compound; space group; method; remark; result
monoclinic Co₂Sb₂TeS; P2₁; r2SCAN; -; "crystallographic density Dx 7.555 g/cm³; nearest-neighbor distance averaged over all atoms 2.444 angstrom; length of lattice vector a 6.265 angstrom; lattice constant b 6.048 angstrom; length of lattice vector c 6.296 angstrom; β (conventional cell) 106.2 °"
monoclinic In₂Rb₂As₂O; C2/m; optB88-vdW; doubtful; reciprocal of the direction-averaged inverse hole effective mass 0.370 mₑ